{"compound": "trigonal LuYAl2O6", "space_group": "P-3m1, no. 164", "method": "r2SCAN meta-GGA", "volume [Å³/atom]": 11.4}
{"compound": "MoSeS", "space_group": "P-3m1", "system": "-0.8% biaxial strain in the (0001) plane", "method": "r²SCAN+D3(BJ)", "mean electron effective mass [m_e]": 0.61}